Calculated properties

| Compound | Space group | Method | Result |
|---|---|---|---|
| Th2TaNbN6 | P21/c | DFT (r2SCAN) | closest Ta–N contact distance 2.07 Å; closest Nb–N contact distance 2.08 Å; closest Th–N contact distance 2.38 Å |
| La4YSe7 | Cm | r²SCAN+rVV10 | closest Y–Se contact distance 2.80 Å; closest La–Se contact distance 2.91 Å |
| monoclinic Ni2 Pd6 Ti1 | C2/m, #12 | DFT (r2SCAN) | closest Ti–Pd contact distance 2.56 Å; closest Ni–Pd contact distance 2.63 Å |
| monoclinic AuS (gold monosulfide) | C2/c, #15 | DFT (r2SCAN) | closest Au–S contact distance 2.37 Å |
| triclinic C13H6Br2ClN2O3Re | P-1, #2 | r²SCAN+rVV10 | closest C–H contact distance 1.08 Å; closest C–O contact distance 1.16 Å; closest C–N contact distance 1.34 Å; shortest C–C distance 1.38 Å; closest C–Br contact distance 1.88 Å; closest Re–C contact distance 1.90 Å |
| monoclinic Br1 La1 O3 Ti1 | C2/m, #12 | DFT (r2SCAN) | closest Ti–O contact distance 1.86 Å; closest La–O contact distance 2.28 Å; closest La–Br contact distance 3.14 Å |
| monoclinic Nb5 Pb1 Se8 | C2/m, #12 | DFT (r2SCAN) | closest Nb–Se contact distance 2.51 Å; closest Pb–Se contact distance 3.29 Å |
| RbLi2PbF5 | P4/mmm | DFT (r2SCAN) | closest Li–F contact distance 1.82 Å; closest Pb–F contact distance 2.54 Å; closest Rb–F contact distance 2.83 Å |
| orthorhombic CaBi4Ti4O15 (calcium bismuth titanate) | Cmc21, #36 | DFT (r2SCAN) | closest Ti–O contact distance 1.76 Å; closest Bi–O contact distance 2.19 Å; closest Ca–O contact distance 2.37 Å |
| Rb3AsO3S | P21/m | DFT (r2SCAN) | closest As–O contact distance 1.69 Å; closest As–S contact distance 2.20 Å; closest Rb–O contact distance 2.71 Å |
| YZrPt6 | P4/mmm | DFT (r2SCAN) | shortest Pt–Pt distance 2.82 Å; closest Zr–Pt contact distance 2.82 Å; closest Y–Pt contact distance 2.87 Å |
| RuIrZnGe | F-43m | DFT (r2SCAN) | closest Ir–Zn contact distance 2.60 Å; closest Ru–Ge contact distance 2.60 Å; closest Ru–Zn contact distance 2.60 Å |
| tetragonal Sr2CuWO6 (strontium copper tungstate) | I4/mmm, #139 | DFT (r2SCAN) | closest Cu–O contact distance 1.91 Å; closest W–O contact distance 1.91 Å; closest Sr–O contact distance 2.78 Å |
| tetragonal Co1 Ga4 Ni2 | I4/mmm, #139 | DFT (r2SCAN) | closest Co–Ga contact distance 2.47 Å; closest Ni–Ga contact distance 2.47 Å |
| TiCuGaGe | P4/nmm | DFT (r2SCAN) | closest Cu–Ge contact distance 2.52 Å; shortest Ga–Ga distance 2.61 Å; closest Ti–Ge contact distance 2.65 Å |
| ScZrNi4Ga2 | P-6m2 | DFT (r2SCAN) | closest Ni–Ga contact distance 2.42 Å; closest Zr–Ni contact distance 2.66 Å; closest Sc–Ni contact distance 2.70 Å |
| rhombohedral I6 K2 Na1 V1 | R-3, #148 | r²SCAN+U+rVV10 | closest V–I contact distance 2.79 Å; closest Na–I contact distance 3.13 Å; closest K–I contact distance 3.47 Å |
| tetragonal Au1 Nb2 Rh1 | P4/mmm, #123 | DFT (r2SCAN) | shortest Nb–Nb distance 2.81 Å; closest Rh–Au contact distance 2.81 Å |
| tetragonal Bi2 Mg1 Pt2 Ti1 | I-42d, #122 | DFT (r2SCAN) | closest Ti–Pt contact distance 2.68 Å; closest Pt–Bi contact distance 2.74 Å; closest Mg–Pt contact distance 2.86 Å |
| KTbCr2O8 | P212121 | DFT (r2SCAN) | closest Cr–O contact distance 1.63 Å; closest Tb–O contact distance 2.27 Å; closest K–O contact distance 2.70 Å |
| VCo | Pm-3m | DFT (r2SCAN) | closest V–Co contact distance 2.50 Å |
| Li2InRhO4 | P2/m | DFT (r2SCAN) | closest Rh–O contact distance 2.08 Å; closest Li–O contact distance 2.12 Å; closest In–O contact distance 2.16 Å |
| TaRuSi | Pnma | DFT (r2SCAN) | closest Ru–Si contact distance 2.39 Å; closest Ta–Si contact distance 2.71 Å |
| La4MnSi3O13 | P63 | r²SCAN+U | closest Si–O contact distance 1.62 Å; closest Mn–O contact distance 2.24 Å; closest La–O contact distance 2.32 Å |